Relaxed structures from a DFT study of these cases:
- an O vacancy with added SH near the interface of amorphous SiO2 on amorphous InGaZnO4
- an O vacancy near the interface of amorphous SiO2 on amorphous InGaZnO4

They can include metastable forms and reference structures, such as a clean host or a free molecule. Learned potentials proposed many of the starting structures, and made any amorphous part.

A periodic cell (Ga20HIn20O149SSi35Zn20, charge +3, net moment 2 μB), relaxed in r2SCAN:
246
Lattice="11 0 0 0 11 0 0 0 26.3236" pbc="T T T"
O 6.899 4.532 0.011
Si 9.34 10.077 0.126
O 4.74 10.254 0.119
O 7.646 9.966 0.207
O 6.746 1.882 0.435
O 9.813 0.529 0.52
Zn 8.866 2.117 0.534
Zn 0.468 5.78 0.548
O 1.567 7.458 0.507
O 4.666 3.735 0.599
Ga 6.286 0.143 0.724
O 2.159 2.489 0.729
O 2.079 10.387 0.802
In 5.415 5.794 0.913
O 9.564 5.99 1.006
O 6.643 7.471 1.158
O 10.019 9.01 1.178
Zn 3.022 3.867 1.937
In 8.632 7.556 1.866
Ga 0.921 8.728 1.853
O 9.095 3.195 2.134
In 1.863 0.987 2.16
O 1.083 4.724 2.182
O 6.028 10.821 2.5
Zn 4.561 9.41 2.605
O 4.288 5.428 2.671
Ga 10.711 3.608 2.833
O 2.679 8.468 2.827
O 10.979 7.474 3.08
O 0.713 10.272 3.119
O 6.024 2.866 3.194
Zn 7.858 2.42 3.323
O 3.469 10.95 3.326
O 0.522 2.06 3.413
O 3.181 2.572 3.45
Zn 3.652 7.013 3.719
O 8.157 8.534 3.667
Ga 5.524 4.529 3.77
Zn 0.83 5.9 3.822
Zn 7.373 10.271 3.822
O 6.988 5.652 3.895
In 4.997 1.236 3.974
Ga 2.216 9.84 4.142
O 8.533 0.82 4.198
O 5.11 8.277 4.194
O 10.348 4.509 4.486
In 10.612 0.587 4.593
Zn 6.803 7.436 4.797
In 9.954 8.129 4.761
O 2.383 6.165 4.955
Ga 2.497 2.201 5.122
In 8.379 4.92 5.284
O 6.162 10.946 5.276
O 1.716 0.557 5.425
O 4.745 4.629 5.446
O 7.243 3.171 5.661
O 2.663 9.016 5.702
O 10.618 9.801 5.694
O 4.211 1.913 5.924
O 8.603 6.936 5.873
Zn 4.983 9.38 5.892
Zn 10.772 3.539 6.247
Ga 3.099 4.95 6.237
O 0.177 7.027 6.163
In 7.806 1.187 6.303
O 1.789 3.533 6.287
O 10.011 1.73 6.357
Ga 1.903 7.53 6.501
Ga 5.601 3.5 6.698
O 6.129 7.963 6.818
O 9.372 4.673 7.232
In 2.001 10.472 7.253
O 3.148 6.413 7.418
Ga 9.937 6.5 7.439
Zn 9.997 10.127 7.442
O 8.142 10.31 7.359
Ga 4.45 1.001 7.645
O 6.098 1.824 7.639
O 4.242 10.173 7.572
O 3.912 3.898 7.849
O 6.43 4.912 7.758
Zn 5.201 6.594 7.874
Ga 7.404 8.714 7.903
O 1.601 8.598 8.175
O 2.696 1.26 8.272
Zn 10.289 1.673 8.4
Ga 2.295 3.046 8.377
O 8.413 2.217 8.548
O 8.729 7.503 8.538
O 0.301 10.982 8.469
Ga 7.917 4.044 8.55
O 0.365 6.127 8.745
O 0.478 3.21 8.8
In 2.283 6.991 9.405
O 4.425 7.653 9.427
Ga 6.728 1.53 9.45
O 6.846 9.186 9.623
O 4.968 0.767 9.722
Zn 4.744 4.154 9.713
Ga 10.781 4.677 9.687
In 4.727 9.672 9.74
O 8.931 4.935 9.88
O 6.5 3.354 9.996
Zn 0.865 9.687 10.008
O 3.024 3.137 10.198
Ga 8.252 6.679 10.18
O 3.583 5.629 10.613
O 6.537 6.235 10.693
O 2.778 10.163 10.719
In 2.987 1.19 10.826
O 10.285 10.529 10.847
In 8.331 9.866 10.931
O 7.548 0.851 10.969
O 1.395 8.031 11.08
Ga 4.887 6.873 11.18
O 0.532 5.023 11.355
O 9.189 7.615 11.429
Zn 2.399 4.353 11.55
O 9.626 2.622 11.623
In 7.599 2.885 11.782
Ga 10.514 1.013 11.921
O 1.201 1.736 12.002
O 4.739 8.584 11.978
In 0.147 6.968 12.373
Zn 10.641 3.879 12.688
S 7.661 5.338 12.7
In 2.675 8.995 12.707
O 7.552 9.471 12.818
O 3.609 1.284 12.851
O 5.921 2.757 12.96
O 4.507 5.972 13.168
Zn 8.445 7.837 13.38
O 5.913 0.146 13.521
O 9.831 0.106 13.459
O 2.45 4.253 13.486
O 2.115 6.935 13.458
Ga 5.746 9.217 13.481
Si 5.039 1.514 13.565
O 10.199 5.532 13.702
H 5.269 5.726 13.741
O 10.312 8.407 13.715
O 1.284 10.197 13.692
Zn 7.863 0.244 13.751
In 1.94 2.076 13.997
Si 3.045 5.707 13.979
O 10.833 2.703 14.22
Si 10.766 9.905 14.152
O 6.619 7.795 14.438
O 8.123 2.096 14.488
O 4.082 9.313 14.456
O 6.369 5.241 15.033
O 4.764 2.043 15.055
Si 9.559 2.552 15.194
In 6.416 3.225 15.259
Si 9.775 5.491 15.278
O 3.427 5.693 15.549
O 8.622 6.615 15.513
Si 6.978 6.668 15.546
O 9.094 4.053 15.677
O 10.387 10.051 15.731
O 2.022 2.065 15.981
Si 4.103 9.735 16.046
O 0.092 5.682 16.157
O 5.487 10.556 16.283
O 9.891 1.566 16.41
O 2.821 10.596 16.476
O 7.97 10.848 16.559
Si 9.59 0.005 16.757
O 4.613 3.861 17.038
O 6.502 7.047 17.018
O 4.234 8.438 16.982
Si 2.468 1.052 17.129
Si 3.569 5.135 17.071
Si 6.555 0.227 17.265
O 6.34 1.897 17.279
O 2.094 4.776 17.622
Si 0.611 5.453 17.672
Si 5.188 7.488 17.869
O 3.791 1.522 17.98
Si 4.975 2.583 17.99
O 4.281 6.168 18.088
O 1.313 0.925 18.241
O 0.68 6.942 18.295
O 10.011 10.69 18.266
O 10.58 4.512 18.487
O 6.423 10.734 18.788
Si 10.988 0.688 19.114
O 5.789 8.194 19.196
O 10.107 2.032 19.324
O 5.419 3.093 19.442
O 2.659 8.123 19.617
Si 1.225 7.375 19.745
Si 10.361 3.552 19.783
Si 5.875 9.674 19.9
O 4.352 9.988 20.347
O 3.17 3.987 20.407
O 0.381 0.036 20.52
O 0.221 8.394 20.498
O 1.424 6.025 20.6
O 0.699 3.515 20.668
Si 4.741 3.846 20.708
O 9.131 4.101 20.702
O 5.309 5.352 20.881
Si 3.374 8.826 20.901
Si 1.829 4.553 21.095
O 6.75 9.766 21.242
Si 0.662 9.701 21.372
O 4.129 7.659 21.743
O 2.225 9.537 21.776
O 4.981 2.993 22.048
Si 5.067 6.395 22.099
Si 8.849 3.948 22.291
O 6.532 6.944 22.444
O 7.558 3.024 22.547
O 1.987 4.649 22.69
O 10.863 9.798 22.746
Si 6.779 10.35 22.779
O 6.096 0.814 22.869
O 8.944 8.021 22.874
Si 6.135 2.408 23.015
O 10.198 3.396 22.986
O 8.581 5.385 23.058
O 8.359 10.588 23.093
Si 7.902 6.864 23.25
O 4.416 5.55 23.349
Si 9.463 9.466 23.426
O 6.105 9.36 23.845
Si 2.966 5.025 23.903
O 5.796 2.854 24.541
Si 10.6 3.407 24.558
O 2.379 6.309 24.717
O 0.765 2.318 24.814
O 3.008 3.67 24.811
O 7.613 6.909 24.859
O 9.716 9.441 25.014
O 3.017 0.893 25.15
O 2.848 9.056 25.065
O 10.925 4.893 25.172
O 9.15 3.135 25.288
Si 2.269 2.342 25.427
In 8.729 5.229 25.629
In 6.207 8.432 25.63
Si 2.767 7.544 25.692
Si 3.151 10.436 25.897
Si 5.967 3.196 26.109
O 4.322 7.262 26.179

A periodic cell (Ga20HIn20O149SSi35Zn20, charge +1), relaxed in r2SCAN:
246
Lattice="11 0 0 0 11 0 0 0 26.3236" pbc="T T T"
O 6.896 4.548 0.012
O 4.77 10.277 0.039
Si 9.334 10.064 0.141
O 7.641 9.961 0.181
O 6.732 1.882 0.388
O 9.789 0.528 0.503
O 1.54 7.468 0.507
Zn 8.845 2.123 0.587
O 4.657 3.749 0.573
Zn 0.46 5.764 0.584
Ga 6.29 0.148 0.711
O 2.169 2.497 0.714
O 2.128 10.43 0.791
In 5.397 5.798 0.92
O 9.553 5.987 1.004
O 6.634 7.47 1.158
O 9.992 9.002 1.208
In 8.62 7.528 1.898
Ga 0.907 8.673 1.908
Zn 2.999 3.86 1.958
In 1.899 0.986 2.171
O 9.034 3.185 2.18
O 1.058 4.703 2.196
O 6.053 10.757 2.47
Zn 4.603 9.34 2.648
O 4.279 5.397 2.664
Ga 10.674 3.583 2.845
O 2.698 8.421 2.818
O 5.995 2.818 3.118
O 10.971 7.428 3.103
O 0.741 10.225 3.104
O 0.468 2.006 3.343
O 3.515 10.893 3.304
O 3.142 2.505 3.417
Zn 7.853 2.437 3.472
Ga 5.527 4.477 3.745
O 8.159 8.475 3.697
Zn 3.644 6.969 3.753
Zn 7.392 10.217 3.817
O 6.986 5.601 3.92
Zn 0.801 5.846 3.9
In 5.034 1.176 3.956
Ga 2.248 9.815 4.137
O 8.566 0.739 4.19
O 5.129 8.2 4.216
O 10.323 4.483 4.487
In 10.643 0.536 4.586
In 9.956 8.091 4.801
Zn 6.806 7.371 4.869
O 2.399 6.109 4.969
Ga 2.537 2.17 5.139
O 6.174 10.857 5.251
O 1.757 0.504 5.363
O 4.732 4.529 5.407
In 8.333 4.881 5.379
O 7.298 3.029 5.498
O 2.678 8.949 5.674
O 10.675 9.755 5.714
O 4.262 1.875 5.867
O 8.595 6.91 5.903
Zn 4.995 9.296 5.923
O 1.819 3.51 6.248
Zn 10.818 3.511 6.23
O 0.181 6.941 6.152
In 7.885 1.091 6.299
O 10.088 1.689 6.329
Ga 3.142 4.909 6.288
Ga 1.918 7.465 6.497
Ga 5.623 3.4 6.631
O 6.123 7.885 6.894
O 9.439 4.614 7.221
In 1.991 10.412 7.222
O 8.209 10.198 7.309
O 3.149 6.361 7.448
O 6.136 1.714 7.526
O 6.595 4.806 7.501
Ga 9.953 6.453 7.473
Zn 10.059 9.989 7.501
O 4.229 10.119 7.546
Ga 4.447 0.947 7.611
O 3.962 3.828 7.864
Ga 7.43 8.653 7.938
O 2.677 1.235 8.081
Zn 5.353 6.541 8.131
O 1.535 8.549 8.104
Zn 10.341 1.626 8.386
O 8.445 2.113 8.437
Ga 2.334 2.97 8.444
Ga 7.93 3.944 8.51
O 0.323 10.933 8.503
O 8.751 7.45 8.574
O 0.509 3.176 8.81
O 0.355 6.075 8.767
Ga 6.744 1.431 9.328
In 2.219 6.985 9.399
O 4.241 7.725 9.468
O 4.945 0.761 9.602
O 6.841 9.189 9.623
Ga 10.757 4.619 9.7
In 4.725 9.681 9.741
O 6.522 3.283 9.809
Zn 4.741 4.088 9.786
O 8.906 4.867 9.828
O 6.305 6.251 10.098
Zn 0.927 9.799 10.112
O 3.041 3.061 10.232
Ga 8.128 6.544 10.183
O 3.52 5.582 10.608
O 7.528 0.72 10.831
O 2.846 10.245 10.829
O 10.299 10.512 10.924
In 8.352 9.774 10.997
Ga 4.843 6.848 11.117
O 1.374 8.074 11.067
In 3.293 1.244 11.166
O 0.415 4.993 11.394
O 9.005 7.527 11.446
O 9.558 2.529 11.532
Zn 2.259 4.303 11.517
In 7.432 2.682 11.693
Ga 10.568 1.048 11.946
O 1.281 1.743 12.032
O 4.806 8.567 11.991
O 5.364 2.19 12.116
In 0.171 6.979 12.376
Zn 10.083 4.029 12.643
In 2.72 9.017 12.733
S 7.559 4.835 12.779
O 7.595 9.465 12.937
O 4.584 6.019 13.104
O 3.472 0.997 13.32
O 2.562 4.277 13.44
O 2.161 6.948 13.408
Zn 8.414 7.716 13.379
O 9.872 0.14 13.5
Si 5.021 1.468 13.534
Ga 5.778 9.203 13.515
O 5.943 0.125 13.68
H 5.303 6.394 13.658
O 10.256 8.414 13.653
O 1.277 10.097 13.733
O 10.279 5.65 13.769
Zn 7.899 0.208 13.928
Si 3.117 5.736 13.925
In 1.857 2.232 14.037
O 10.79 2.824 14.135
Si 10.748 9.878 14.145
O 6.552 7.565 14.309
O 8.16 2.1 14.454
O 4.123 9.216 14.525
O 5.167 2.463 14.77
In 6.729 3.719 14.843
Si 9.571 2.585 15.155
Si 9.793 5.567 15.302
O 3.458 5.767 15.499
O 8.639 6.706 15.535
O 9.12 4.099 15.674
Si 6.997 6.805 15.707
O 10.334 10.002 15.731
O 6.349 5.374 15.89
O 2.064 2.221 16.026
Si 4.063 9.794 16.066
O 0.081 5.769 16.219
O 9.944 1.566 16.341
O 5.435 10.631 16.293
O 2.777 10.706 16.367
O 7.949 10.897 16.52
Si 9.575 0.022 16.72
Si 3.647 5.224 17.025
O 6.576 7.708 16.969
Si 2.47 1.131 17.115
O 4.446 3.832 17.052
O 4.111 8.611 17.162
Si 6.533 0.276 17.265
O 6.325 1.896 17.339
O 2.162 5.034 17.661
Si 0.64 5.573 17.711
Si 5.219 7.673 17.877
O 3.802 1.505 17.99
Si 4.971 2.611 17.951
O 4.503 6.236 17.96
O 1.304 0.951 18.217
O 9.984 10.742 18.245
O 0.604 7.055 18.362
O 10.659 4.568 18.521
O 6.448 10.69 18.771
Si 10.977 0.728 19.084
O 10.116 2.084 19.305
O 5.744 8.206 19.319
O 5.398 3.152 19.416
O 2.644 8.156 19.686
Si 10.386 3.593 19.786
Si 1.198 7.429 19.804
Si 5.881 9.714 19.935
O 3.154 4.032 20.41
O 4.363 10.044 20.41
O 0.365 0.076 20.498
O 1.382 6.052 20.619
O 0.209 8.439 20.584
O 0.698 3.525 20.711
Si 4.731 3.892 20.678
O 9.15 4.141 20.703
O 5.275 5.406 20.882
Si 3.374 8.884 20.947
Si 1.82 4.587 21.108
O 6.778 9.834 21.264
Si 0.656 9.777 21.399
O 4.109 7.713 21.808
O 2.22 9.622 21.804
O 4.984 3.032 22.02
Si 5.056 6.438 22.109
Si 8.852 3.982 22.287
O 6.535 6.972 22.436
O 7.557 3.062 22.528
O 1.988 4.694 22.7
O 10.844 9.895 22.766
Si 6.775 10.389 22.808
O 6.092 0.855 22.891
O 8.945 8.064 22.875
Si 6.128 2.454 22.999
O 10.181 3.416 23.005
O 8.588 5.423 23.049
Si 7.902 6.901 23.248
O 8.346 10.625 23.166
O 4.423 5.583 23.365
Si 9.463 9.502 23.455
O 6.091 9.372 23.838
Si 2.971 5.053 23.912
O 5.794 2.919 24.517
Si 10.593 3.416 24.577
O 2.378 6.331 24.728
O 0.769 2.334 24.804
O 3.008 3.688 24.798
O 7.61 6.933 24.854
O 9.741 9.421 25.035
O 3.025 0.916 25.109
O 2.838 9.072 25.062
O 10.921 4.906 25.179
O 9.156 3.139 25.324
Si 2.275 2.357 25.418
In 8.721 5.241 25.628
In 6.19 8.451 25.637
Si 2.752 7.568 25.706
Si 3.169 10.464 25.875
Si 5.963 3.213 26.096
O 4.305 7.284 26.198

A periodic cell (Ga20HIn20O149SSi35Zn20, charge +4, net moment 1 μB), relaxed in r2SCAN:
246
Lattice="11 0 0 0 11 0 0 0 26.3236" pbc="T T T"
O 6.899 4.51 -0.001
Si 9.357 10.062 0.139
O 4.739 10.23 0.123
O 7.661 9.936 0.223
O 6.769 1.858 0.444
Zn 8.899 2.098 0.501
O 1.577 7.428 0.492
O 9.831 0.505 0.573
O 4.674 3.69 0.598
Zn 0.453 5.764 0.566
Ga 6.298 0.119 0.721
O 2.144 2.456 0.727
O 2.067 10.343 0.796
In 5.402 5.766 0.879
O 9.542 5.984 0.996
O 6.57 7.486 1.164
O 10.034 8.978 1.176
In 8.57 7.563 1.782
Ga 0.957 8.701 1.823
Zn 3.034 3.828 1.921
In 1.848 0.946 2.149
O 9.145 3.171 2.114
O 1.108 4.691 2.184
O 6.038 10.801 2.5
Zn 4.593 9.387 2.586
O 4.309 5.391 2.658
Ga 10.757 3.56 2.835
O 2.753 8.445 2.802
O 0.094 7.43 3.05
O 0.723 10.21 3.144
Zn 7.891 2.337 3.232
O 6.068 2.818 3.219
O 3.469 10.941 3.308
O 0.556 2.015 3.451
O 3.214 2.572 3.457
O 8.189 8.518 3.619
Zn 3.721 6.988 3.691
Ga 5.533 4.482 3.756
Zn 0.905 5.861 3.832
Zn 7.382 10.241 3.816
O 6.992 5.617 3.861
In 5.001 1.207 3.982
Ga 2.257 9.794 4.119
O 8.558 0.784 4.185
O 5.159 8.257 4.214
O 10.397 4.47 4.483
In 10.627 0.536 4.648
In 10.02 8.134 4.647
Zn 6.847 7.409 4.754
O 2.479 6.146 4.96
Ga 2.487 2.166 5.097
In 8.411 4.855 5.181
O 6.177 10.911 5.28
O 1.705 0.526 5.441
O 4.789 4.585 5.454
O 7.271 3.164 5.713
O 2.711 9.004 5.696
O 10.598 9.736 5.747
O 8.655 6.894 5.753
O 4.184 1.848 5.92
Zn 4.993 9.349 5.906
O 0.262 6.945 6.068
Ga 3.155 4.921 6.247
In 7.82 1.167 6.272
O 1.818 3.517 6.291
Zn 10.787 3.526 6.256
O 10.01 1.748 6.352
Ga 1.971 7.49 6.458
Ga 5.651 3.502 6.727
O 6.173 7.966 6.882
O 9.361 4.71 7.199
Ga 9.92 6.525 7.224
In 1.962 10.436 7.251
O 8.195 10.426 7.418
O 3.12 6.354 7.485
Ga 4.431 0.975 7.63
O 6.087 1.807 7.635
Zn 10.008 9.751 7.559
O 4.24 10.138 7.608
O 3.936 3.842 7.85
O 6.428 4.917 7.81
Ga 7.37 8.869 7.919
Zn 5.268 6.615 7.983
O 1.573 8.532 8.113
O 2.666 1.217 8.277
Zn 10.227 1.554 8.347
Ga 2.282 3.003 8.302
O 9.037 7.9 8.313
Ga 7.964 4.102 8.54
O 0.251 10.884 8.479
O 8.411 2.281 8.609
O 0.46 3.194 8.707
O 0.03 6.277 8.957
Ga 6.706 1.569 9.421
In 2.23 7.035 9.421
O 4.424 7.629 9.536
O 6.825 9.337 9.621
O 4.929 0.803 9.734
Zn 4.654 4.099 9.716
Ga 10.807 4.558 9.71
In 4.702 9.688 9.764
O 8.994 4.91 9.908
Ga 9.183 6.817 9.871
O 7.161 6.679 10.005
O 6.446 3.402 10.06
Zn 0.829 9.782 10.103
O 2.936 3.156 10.171
O 3.421 5.63 10.648
O 2.737 10.204 10.748
In 2.972 1.222 10.816
O 7.496 0.871 10.945
O 10.246 10.638 10.9
In 8.309 9.923 10.955
O 1.388 8.083 11.118
O 0.498 5.023 11.379
S 6.767 6.124 11.409
Ga 4.619 6.875 11.355
O 9.349 7.71 11.428
Zn 2.325 4.293 11.604
O 9.548 2.704 11.713
In 7.534 2.793 11.801
Ga 10.469 1.098 11.995
O 1.16 1.809 12.022
O 4.653 8.649 12.02
In 0.175 7.001 12.456
O 3.59 1.369 12.841
Zn 10.575 3.972 12.757
In 2.633 9.099 12.76
O 7.55 9.531 12.849
O 5.891 2.865 12.974
O 4.403 5.972 13.234
O 5.896 0.217 13.508
O 9.797 0.17 13.527
O 2.344 4.284 13.543
O 2.067 6.984 13.529
Zn 8.499 7.958 13.462
Ga 5.716 9.276 13.485
Si 5.019 1.588 13.564
O 10.011 5.625 13.674
O 1.272 10.333 13.738
H 5.199 5.692 13.771
O 10.348 8.487 13.781
Zn 7.834 0.259 13.91
In 1.89 2.08 14.028
Si 2.953 5.72 14.053
Si 10.765 9.996 14.215
O 10.782 2.77 14.258
O 6.597 7.786 14.329
O 8.072 2.159 14.505
O 4.058 9.365 14.475
O 6.373 5.262 14.878
O 4.737 2.095 15.055
Si 9.502 2.619 15.225
In 6.369 3.292 15.318
Si 9.697 5.553 15.278
Si 6.909 6.672 15.473
O 8.558 6.693 15.513
O 3.376 5.71 15.602
O 9.017 4.12 15.694
O 10.404 10.133 15.792
O 1.985 2.1 16.005
O 0.039 5.716 16.133
Si 4.063 9.771 16.073
O 5.461 10.576 16.287
O 9.829 1.639 16.446
O 2.784 10.637 16.49
O 7.941 10.891 16.501
Si 9.556 0.072 16.79
O 6.381 7.034 16.927
O 4.169 8.469 16.998
O 4.591 3.887 17.067
Si 3.517 5.143 17.12
Si 2.419 1.085 17.158
Si 6.535 0.249 17.262
O 6.303 1.916 17.282
O 2.032 4.77 17.63
Si 0.559 5.476 17.66
Si 5.131 7.501 17.858
O 3.748 1.552 18.003
Si 4.945 2.598 18.018
O 4.22 6.19 18.124
O 1.25 0.945 18.25
O 0.668 6.96 18.284
O 9.926 10.748 18.305
O 10.512 4.548 18.466
O 6.443 10.739 18.776
Si 10.933 0.727 19.15
O 5.803 8.2 19.152
O 10.057 2.074 19.347
O 5.418 3.095 19.46
O 2.659 8.139 19.605
Si 1.224 7.394 19.735
Si 10.324 3.6 19.779
Si 5.89 9.668 19.884
O 4.368 9.988 20.324
O 3.17 4.004 20.391
O 0.342 0.065 20.543
O 0.223 8.421 20.478
O 0.687 3.549 20.621
O 1.426 6.05 20.598
Si 4.736 3.859 20.721
O 9.117 4.162 20.717
O 5.31 5.363 20.884
Si 3.377 8.841 20.889
Si 1.823 4.568 21.076
O 6.765 9.744 21.225
Si 0.66 9.719 21.368
O 4.13 7.673 21.735
O 2.23 9.57 21.751
O 4.968 3.005 22.061
Si 5.058 6.403 22.103
Si 8.842 3.965 22.302
O 7.552 3.037 22.541
O 6.522 6.942 22.47
O 1.977 4.621 22.673
O 6.106 0.813 22.814
O 10.874 9.78 22.751
Si 6.79 10.348 22.758
O 8.941 8.018 22.897
Si 6.135 2.402 23.003
O 10.202 3.407 22.973
O 8.57 5.385 23.11
O 8.367 10.586 23.082
O 4.397 5.547 23.341
Si 7.891 6.872 23.278
Si 9.47 9.467 23.43
O 6.105 9.378 23.836
Si 2.949 5.007 23.887
O 5.802 2.808 24.543
Si 10.603 3.389 24.545
O 2.346 6.295 24.682
O 0.762 2.294 24.799
O 2.997 3.658 24.811
O 7.602 6.92 24.889
O 9.732 9.462 25.016
O 2.849 9.036 25.051
O 3.013 0.87 25.156
O 10.924 4.864 25.189
O 9.145 3.108 25.258
Si 2.263 2.322 25.421
In 8.73 5.207 25.609
In 6.166 8.428 25.609
Si 2.757 7.516 25.659
Si 3.147 10.41 25.892
Si 5.979 3.163 26.105
O 4.314 7.218 26.127

A periodic cell (Ga20HIn20O149SSi35Zn20, charge +1), relaxed in r2SCAN:
246
Lattice="11 0 0 0 11 0 0 0 26.3236" pbc="T T T"
O 4.776 10.28 0.044
Si 9.341 10.084 0.132
O 7.649 9.974 0.196
O 6.748 1.888 0.412
O 9.8 0.547 0.494
O 1.564 7.47 0.512
Zn 8.857 2.138 0.6
O 4.674 3.742 0.589
Zn 0.472 5.775 0.58
Ga 6.291 0.154 0.726
O 2.179 2.495 0.734
O 2.127 10.421 0.81
In 5.42 5.795 0.921
O 9.566 6.005 0.997
O 6.657 7.465 1.146
O 10.017 9.022 1.186
In 8.643 7.554 1.888
Ga 0.92 8.706 1.894
Zn 3.006 3.875 1.968
In 1.89 0.992 2.187
O 9.052 3.226 2.179
O 1.072 4.723 2.192
O 6.033 10.779 2.485
O 4.292 5.41 2.663
Zn 4.601 9.371 2.688
Ga 10.697 3.603 2.85
O 2.71 8.449 2.829
O 10.965 7.466 3.085
O 0.726 10.237 3.134
O 5.992 2.832 3.153
O 3.497 10.924 3.338
O 0.47 2.019 3.35
O 3.143 2.534 3.438
Zn 7.849 2.472 3.441
Zn 3.661 6.985 3.742
O 8.155 8.533 3.658
Ga 5.535 4.501 3.761
Zn 7.396 10.271 3.824
O 6.993 5.622 3.881
Zn 0.8 5.896 3.889
In 5.019 1.203 3.998
Ga 2.236 9.829 4.148
O 8.546 0.81 4.192
O 5.128 8.222 4.26
O 10.361 4.515 4.486
In 10.623 0.591 4.636
Zn 6.828 7.402 4.846
In 9.95 8.164 4.776
O 2.409 6.128 4.936
Ga 2.515 2.197 5.144
In 8.39 4.92 5.316
O 6.177 10.89 5.266
O 1.718 0.546 5.403
O 4.742 4.563 5.425
O 7.278 3.131 5.559
O 2.62 8.998 5.705
O 8.577 6.933 5.828
O 10.488 9.841 5.771
O 4.214 1.876 5.906
Zn 5.03 9.324 5.958
O 0.179 6.988 6.091
In 7.888 1.184 6.302
O 10.068 1.827 6.303
O 1.835 3.539 6.282
Zn 10.83 3.621 6.298
Ga 3.139 4.96 6.27
Ga 1.887 7.502 6.498
Ga 5.617 3.476 6.686
O 6.201 7.956 6.94
O 9.415 4.745 7.236
In 1.954 10.466 7.25
O 3.044 6.379 7.435
Ga 9.967 6.597 7.466
Ga 4.453 0.971 7.641
O 6.109 1.798 7.556
O 6.538 4.883 7.625
Zn 9.979 9.807 7.644
O 4.218 10.146 7.552
O 8.098 10.529 7.574
O 3.969 3.877 7.878
Ga 7.479 8.82 7.941
O 2.693 1.247 8.229
Zn 5.565 6.588 8.24
O 1.537 8.596 8.161
Zn 10.319 1.629 8.326
O 9.177 8.085 8.271
Ga 2.334 3.032 8.399
O 8.457 2.217 8.457
Ga 7.933 4.016 8.518
O 0.272 10.961 8.474
O 0.503 3.221 8.747
O 0.351 6.124 8.742
Ga 6.815 1.4 9.302
In 2.243 6.959 9.376
O 4.303 7.656 9.438
Ga 10.752 4.663 9.643
O 4.99 0.731 9.651
O 6.814 9.048 9.664
In 4.739 9.638 9.713
Zn 4.773 4.097 9.788
O 8.909 4.94 9.81
O 6.541 3.249 9.89
Zn 0.867 9.639 9.982
O 3.054 3.072 10.223
O 6.251 6.123 10.299
O 3.456 5.578 10.615
O 2.806 10.118 10.718
O 7.567 0.637 10.813
In 3.041 1.136 10.876
O 10.287 10.335 10.911
Ga 7.947 6.035 10.97
In 8.337 9.617 10.98
O 1.383 8.003 11.076
Ga 4.761 6.811 11.165
O 0.426 4.952 11.348
O 9.65 2.466 11.454
Zn 2.269 4.28 11.521
O 8.999 7.429 11.542
In 7.595 2.603 11.66
Ga 10.531 0.907 11.861
O 1.222 1.636 11.951
O 4.754 8.521 11.996
In 0.181 6.921 12.365
Zn 10.268 3.921 12.635
O 5.793 2.524 12.677
In 2.683 8.983 12.701
S 7.848 4.782 12.837
O 3.554 1.084 12.964
O 7.6 9.386 12.973
O 4.592 5.912 13.115
O 2.546 4.209 13.441
O 2.187 6.907 13.408
O 9.849 0.086 13.466
Zn 8.522 7.763 13.52
Ga 5.756 9.121 13.504
O 5.919 0.037 13.568
Si 5.023 1.391 13.567
H 5.278 6.371 13.662
O 10.383 8.402 13.683
O 1.319 10.196 13.716
O 10.478 5.564 13.797
Zn 7.877 0.168 13.902
In 1.867 2.068 13.948
Si 3.105 5.669 13.927
O 10.79 2.697 14.11
Si 10.796 9.897 14.144
O 6.454 7.472 14.287
O 8.126 2.088 14.433
O 4.096 9.197 14.501
In 6.445 3.474 14.69
O 4.941 2.116 14.996
Si 9.553 2.562 15.138
Si 9.842 5.522 15.269
O 8.619 6.643 15.357
O 3.451 5.699 15.503
Si 6.967 6.642 15.608
O 9.197 4.073 15.659
O 6.365 5.181 15.703
O 10.384 10.02 15.726
O 2.05 2.067 15.936
Si 4.085 9.705 16.064
O 9.902 1.556 16.342
O 0.028 5.843 16.278
O 5.468 10.529 16.276
O 2.792 10.587 16.414
O 7.958 10.845 16.482
Si 9.577 0.008 16.713
O 4.423 3.767 17.044
Si 3.613 5.154 17.032
O 6.613 7.452 16.952
Si 2.469 1.043 17.085
O 4.177 8.487 17.112
Si 6.545 0.21 17.248
O 6.32 1.824 17.355
O 2.122 4.982 17.653
Si 0.613 5.563 17.739
Si 4.957 2.544 17.94
Si 5.26 7.547 17.859
O 3.783 1.445 17.973
O 4.49 6.138 17.977
O 1.287 0.915 18.18
O 9.967 10.722 18.243
O 0.608 7.032 18.41
O 10.639 4.549 18.543
O 6.492 10.61 18.747
Si 10.977 0.699 19.074
O 10.124 2.056 19.311
O 5.793 8.129 19.279
O 5.373 3.103 19.405
O 2.657 8.116 19.696
Si 10.381 3.564 19.802
Si 1.21 7.4 19.844
Si 5.916 9.637 19.906
O 3.151 4.008 20.416
O 4.396 9.984 20.363
O 0.387 0.049 20.484
O 0.231 8.417 20.623
O 0.695 3.501 20.725
Si 4.73 3.858 20.671
O 9.142 4.104 20.717
O 1.389 6.028 20.663
O 5.285 5.371 20.877
Si 3.399 8.854 20.94
Si 1.822 4.554 21.13
O 6.792 9.771 21.247
Si 0.687 9.767 21.407
O 4.134 7.686 21.806
O 2.258 9.619 21.794
O 4.987 3.007 22.018
Si 5.075 6.406 22.105
Si 8.856 3.966 22.305
O 6.554 6.942 22.426
O 7.555 3.057 22.562
O 2 4.649 22.721
O 6.105 0.827 22.847
O 10.878 9.895 22.776
Si 6.795 10.364 22.778
O 8.965 8.059 22.865
Si 6.128 2.424 23
O 10.188 3.399 23.017
O 8.61 5.417 23.054
O 8.368 10.621 23.113
Si 7.922 6.896 23.242
O 4.436 5.557 23.363
Si 9.48 9.503 23.437
O 6.127 9.36 23.831
Si 2.984 5.04 23.922
O 5.777 2.854 24.526
Si 10.605 3.418 24.587
O 2.394 6.332 24.72
O 0.779 2.336 24.82
O 3.022 3.688 24.828
O 7.63 6.939 24.848
O 9.727 9.441 25.021
O 3.024 0.912 25.131
O 2.847 9.073 25.071
O 10.937 4.911 25.177
O 9.169 3.147 25.335
Si 2.283 2.357 25.439
In 8.732 5.248 25.627
In 6.208 8.453 25.637
Si 2.77 7.564 25.706
Si 3.173 10.46 25.891
Si 5.966 3.202 26.093
O 4.324 7.278 26.191
O 6.893 4.547 26.291
